{"compound": "In₃RhIr₂Ti₂Zr", "space_group": "Amm2, No. 38", "method": "DFT-HSE06", "volume [Å³ per atom]": 17.4}